When Na in an interstitial position in monoclinic B4C in #8 is calculated with DD-RSH-CAM (remark: a lower state may be missing; the carriers may be the host's own; a further charge may be stable; this method missed its lab check), the only thermodynamically stable charge state is 1 e.
When a substitutional Sb impurity at the Al site in α-Al2O3 in #167 (charge -1, spin 1/2, about C3 symmetry, nucleus: Al with 6 O at 1.88 to 2.00 Å, 3.17 Å from the atom with the most spin) is calculated with HSE06 (remark: the isotropic part lacks core polarization), the ²⁷Al principal hyperfine constant Aii (smallest in magnitude) is -0.58 MHz, the principal ²⁷Al hyperfine coupling of second-largest magnitude is -6.04 MHz and the ²⁷Al principal hyperfine constant Aii (largest in magnitude) is -6.04 MHz.
We ran r2SCAN on Cr on Hf's site in HfZrO4 in Cmmm and found that its shortest Cr–O separation, defect charge +2 is 1.72 Å, its Δr(Cr) from the lattice site, q = +2 is 0.24 Å, its shortest Cr–O separation, defect charge -2 is 2.08 Å and its Δr(Cr) from the lattice site, q = -2 is 0.00 Å.
When interstitial H near the interface of SiO2 on Si(111) (2.0 Å into the amorphous SiO2 from interface 2, bonded to 1 O at charge +1, bonded to 1 H at charge -1) is calculated with HSE06 (remark: one site in one model), the net spin moment, q = +1 is 0.00 μB, the nearest-neighbour distance of the H atom (H–O), q = +1 is 0.988 Å and the intrinsic atomic orbital (IAO) partial charge of H in charge state +1 is 0.42 e.
We ran B3LYP-D4/C-PCM on the intermediate in the aqueous oxidation of the Ge-H bond of Ge(GeH3)2F-H (a cluster model of germanium) by peracetic acid (3 further explicit waters, etchant at 1 mol/L, multistep oxidation; at this point: adduct) and found that its Ge(central)–H(leaving) bond length is 1.537 Å, its Ge–O bond distance (new bond) is 2.525 Å and its angle between the newly formed bond and the leaving-group bond is 82 °.
We ran r2SCAN+rVV10 on the reaction Si-C + NH3 → Si-NH2 + H-C of one molecule with one Si-C bond in hydrogenated amorphous silicon carbonitride (SiCN:H) with 21% H (modelled as Si46N32C26H28) (at one 1.96 Å bond picked for a low transition state, with the attacked Si bonded to 1 H and 3 C, and the leaving C to 4 Si at angles of 87°, 99° and 117° to the bond, with the molecule beside it, before it reacts) (remark: the glass is a bond-switching model) and found that its Si(attacked)–C(leaving) distance is 1.95 Å, its separation between the Si under attack and the incoming molecule's N is 3.67 Å, its N(molecule)–H(transferred) distance is 1.02 Å and its distance between the leaving-group carbon and the transferring hydrogen is 5.95 Å.
When the surface reaction CH3CH(CH3)NCCH_ads → CH3C(CH3)NCCH_ads + H_ads on CoSi(100), Co/Si termination is calculated with rev-vdW-DF2, the C-H separation at the saddle point for the dissociating bond is 1.82 Å, the absolute value of the transition-state imaginary frequency, frozen slab is 345 cm⁻¹, the net atomic Bader charges summed over the adsorbate in the transition state is -1.45 e and the ZPVE correction to the forward barrier height is -0.18 eV.
When the etch step (*O)3SiF + CF4(g) → (*O)2SiF2 + *OCF3 (CF4 breaking the Si-O back bond) on α-cristobalite SiO2(101) surface with 4.9 single silanols/nm² (computational cell spanning 1.63 nm² in the surface plane) is calculated with transition-state theory on HSE06-D3(BJ)//r2SCAN+rVV10 with a CCSD(T) cluster correction (remark: r2SCAN+rVV10 missed its lab check on barriers), the log₁₀ of the barrier-crossing rate (s⁻¹ per free site) from the gas phase at 25 °C and 1 Torr is -61.1, the log₁₀ of the barrier-crossing rate (s⁻¹ per free site) from the gas phase at 250 °C and 1 Torr is -34.0, the log₁₀ of the barrier-crossing rate (s⁻¹ per free site) from the gas phase at 600 °C and 1 Torr is -19.3, the base-10 logarithm of the first-order rate constant in s⁻¹ for reaction of the adsorbed reactant at 25 °C is -53.1 and the base-10 logarithm of the first-order rate constant in s⁻¹ for reaction of the adsorbed reactant at 250 °C is -25.3.